Formula  Space group  Case  Functional  Result
Nb2CN  Imm2  -  r²SCAN+SOC  density of states within about 0.4 eV of the Fermi energy 0.485 states/eV per atom; excess enthalpy over a mechanical mixture of P-6m2 NbN and P-6m2 NbC -31.41 meV per atom
SnSi3  P3m1  at 4 GPa  r2SCAN  cell volume per atom 22.4 Å³ per atom